Simulation summary

crystal; system; functional; result
gaseous AlH3(NCMe); NCMe: acetonitrile; PBE0-D3(BJ); "Al-H distance (centre to ligand) 1.598 Å; Al-N distance (centre to ligand) 2.025 Å; intrinsic atomic orbital charge on the central Al 0.53 e; Bader charge on the central Al 2.28 e"
gaseous AlHF2⁻; doublet, anion of: difluorohydridoaluminium; ωB97X-D3(BJ); "Al-H distance 1.635 Å; Al-F distance (center to ligand) 1.716 Å; F-Al-F angle 108 degrees; F-Al-H angle 109 degrees"
the gas-phase ligand exchange AlH(CH3)2 + SiH2Cl2 → Al(CH3)2Cl + SiH3Cl; -; ωB97X-D3(BJ); "Al-H distance (reacting bond in the first reactant) 1.59 Å; Al-H Mayer bond order (reacting bond in the first reactant) 0.94; Hirshfeld charge on the Al in the first reactant 0.55 e; Si-Cl distance (reacting bond in the second reactant) 2.04 Å; Si-Cl Mayer bond order (reacting bond in the second reactant) 1.18; Hirshfeld charge on the Si in the second reactant 0.35 e"
gaseous AlH2(nBu)⁺; doublet, cation of: butyldihydridoaluminium; ωB97X-D3(BJ); "Al-H distance (center to ligand) 1.559 Å; Al-C distance (center to ligand) 2.236 Å; smallest C-Al-H angle 105 degrees; largest C-Al-H angle 106 degrees; H-Al-H angle 141 degrees"
gaseous AlH2(NHtBu); -; PBE0-D3(BJ); "Al-H distance (centre to ligand) 1.584 Å; Al-N distance (centre to ligand) 1.770 Å; intrinsic atomic orbital charge on the central Al 0.80 e; Bader charge on the central Al 2.28 e"
gas-phase ligand exchange Al(CH3CH(CH3)O)(CH3)2 + Si2H6 → AlH(CH3CH(CH3)O)(CH3) + CH3SiH2SiH3; -; ωB97X-D3(BJ); "Al-H distance (new bond in the first product) 1.59 Å; Al-H Mayer bond order (new bond in the first product) 0.96; Hirshfeld charge on the Al in the first product 0.58 e; Si-C distance (new bond in the second product) 1.88 Å; Si-C Mayer bond order (new bond in the second product) 1.11; Hirshfeld charge on the Si at the reaction site in the second product 0.23 e"
gaseous AlH(NH2)⁺; singlet, cation of: amidohydridoaluminium; ωB97X-D3(BJ); "Al-H distance (center to ligand) 1.543 Å; Al-N distance 1.712 Å; H-Al-N angle 180 degrees"
activated complex through which SiH(CH3)3 and Al(CH3)3 exchange ligands in the gas phase to form Si(CH3)4 and AlH(CH3)2; singlet path; ωB97X-D3(BJ); "Al-H distance (forming bond) 1.65 Å; Al-H Mayer bond order (forming bond) 0.45"
gaseous AlH2(vinyl); name: dihydrido(vinyl)aluminium; ωB97X-D3(BJ); "Al-H distance (center to ligand) 1.585 Å; Al-C distance (center to ligand) 1.937 Å; smallest C-Al-H angle 117 degrees; largest C-Al-H angle 122 degrees; H-Al-H angle 121 degrees"
gaseous AlH; -; PBE0-D3(BJ); "Al-H distance (centre to ligand) 1.665 Å; intrinsic atomic orbital charge on the central Al 0.26 e; Bader charge on the central Al 0.78 e"
encounter complex for gas-phase conversion of IrH(CO)4 and AlCl3 into IrCl(CO)4 and AlHCl2 by ligand exchange; singlet; ωB97X-D3(BJ); "Al-H distance (bond that the reaction forms) 3.04 Å; Al-H Mayer bond order (bond that the reaction forms) 0.00"
gaseous AlH(NCO)⁻; singlet, anion of: hydrido(isocyanato)aluminium; ωB97X-D3(BJ); "Al-H distance 1.688 Å; Al-N distance 1.924 Å; H-Al-N angle 94 degrees"
gaseous AlHCl2⁻; doublet, anion of: dichlorohydridoaluminium; ωB97X-D3(BJ); "Al-H distance 1.618 Å; Al-Cl distance (center to ligand) 2.214 Å; Cl-Al-Cl angle 107 degrees; Cl-Al-H angle 108 degrees"
encounter complex for gas-phase conversion of SiHCl3 and AlCl3 into SiCl4 and AlHCl2 by ligand exchange; singlet; ωB97X-D3(BJ); "Al-H distance (bond that the reaction forms) 3.20 Å; Al-H Mayer bond order (bond that the reaction forms) 0.00"
activated complex through which SiH2Cl2 and Al(CH3)3 exchange ligands in the gas phase to form SiHCl2CH3 and AlH(CH3)2; singlet path; ωB97X-D3(BJ); "Al-H distance (forming bond) 1.71 Å; Al-H Mayer bond order (forming bond) 0.37"
gaseous AlH(CF3)⁺; singlet, rearranged, cation of: hydrido(trifluoromethyl)aluminium; ωB97X-D3(BJ); "Al-H distance 1.542 Å; Al-C distance 2.153 Å"